With DFT (r2SCAN), we obtain for Zn2Ag4YSr9 (space group Cm) (middle dopant–dopant configuration) an electronic DOS in a window of about ±0.4 eV centered on the Fermi energy of 0.828 states/eV per atom.
Calculations on PdBaSb2 (space group P21/m) with hybrid DFT (HSE06) yield an electronic DOS in a window of about ±0.4 eV centered on the Fermi energy of 0.313 states/eV per atom.
Calculations on a neutral Ni vacancy defect (Vac_Ni) in Ni2ScSi (space group P63/mmc) (supercell of 32 atoms) with BEEF-vdW yield an electronic DOS in a window of about ±0.4 eV centered on the Fermi energy of 0.572 states/eV per atom.
Calculations on a substitutional Zn impurity at the Ga site (Zn_Ga) in GaMgCa6 (space group C2/m) (1/4 substitution) with DFT (r2SCAN) yield an electronic DOS in a window of about ±0.4 eV centered on the Fermi energy of 0.823 states/eV per atom.
With DFT (LDA), we obtain for InNi4Y (space group F-43m) an electronic DOS in a window of about ±0.4 eV centered on the Fermi energy of 0.797 states/eV per atom.
Calculations on AlZnAu2La (space group F222) with DFT (LDA) yield an electronic DOS in a window of about ±0.4 eV centered on the Fermi energy of 0.635 states/eV per atom.
Calculations on Al2ZnHf (space group P4/mmm) with hybrid DFT (HSE06) yield an electronic DOS in a window of about ±0.4 eV centered on the Fermi energy of 0.210 states/eV per atom.
With mBEEF, we obtain for Nb3CaO6 (space group Immm) an electronic DOS in a window of about ±0.4 eV centered on the Fermi energy of 0.311 states/eV per atom.
Calculations on neutral H in an interstitial position (H_i) in Ga12Mg (space group Im-3) (supercell of 26 atoms) with LAK yield an electronic DOS in a window of about ±0.4 eV centered on the Fermi energy of 0.341 states/eV per atom.
With MS-PBEl, we obtain for Ni5CoGe2 (space group Pbam) an electronic DOS in a window of about ±0.4 eV centered on the Fermi energy of 0.506 states/eV per atom, a spin polarisation in the vicinity of the Fermi level of -18.74 % and a highest spin moment of any atom of 1.090 μB.
Calculations on Al2Fe (space group Fd-3m) with hybrid DFT (HSE06) yield an electronic DOS in a window of about ±0.4 eV centered on the Fermi energy of 0.304 states/eV per atom.
With hybrid DFT (HSE06), we obtain for a substitutional La impurity at the Gd site (La_Gd) in Ni2Gd (space group Fd-3m) (1/8 substitution) an electronic DOS in a window of about ±0.4 eV centered on the Fermi energy of 0.439 states/eV per atom, a spin polarisation in the vicinity of the Fermi level of 38.74 %, a net spin magnetisation per cell of 48.74 μB and a highest spin moment of any atom of 7.418 μB.
Calculations on a substitutional P impurity at the N site (P_N) (site 4 of 5) in Al2B5N5As2 (space group R3m) (20% P-doped) with r²SCAN+rVV10 yield an electronic DOS in a window of about ±0.4 eV centered on the Fermi energy of 0.087 states/eV per atom.
Calculations on Zr6Ti12O (space group R-3m) with GAM yield an electronic DOS in a window of about ±0.4 eV centered on the Fermi energy of 1.218 states/eV per atom.
Calculations on neutral Co on the Al site (Co_Al) (8-fold site) in Al3Ni2PtCo2 (space group Cmmm) (supercell of 32 atoms) with hybrid DFT (HSE06) yield an electronic DOS in a window of about ±0.4 eV centered on the Fermi energy of 0.316 states/eV per atom, a spin polarisation in the vicinity of the Fermi level of -16.34 %, a net spin magnetisation per cell of 16.36 μB and a highest spin moment of any atom of 2.225 μB.
Calculations on Ti6AlGaC (space group F-43m) with DFT (r2SCAN) yield an electronic DOS in a window of about ±0.4 eV centered on the Fermi energy of 0.931 states/eV per atom, a spin polarisation in the vicinity of the Fermi level of -15.40 %, a highest spin moment of any atom of 0.304 μB and a ΔH_mix relative to Ti6Ga2C (Fm-3m) and Ti6Al2C (Fm-3m) of 1.258 meV atom⁻¹.